DFT results

Q: What does PET-OMat-S (machine-learned potential) give for Zn2Hg2MgSe5 (#160) (cell parameters taken from CdHg2Zn2Se5)?
A: The shear modulus (Hill average) is 17.66 GPa, the Young's modulus (Hill average) is 46.47 GPa, the elastic constant C11 is 65.61 GPa, the elastic constant C12 is 30.66 GPa, the elastic constant C13 is 27.25 GPa and the elastic constant C33 is 77.96 GPa.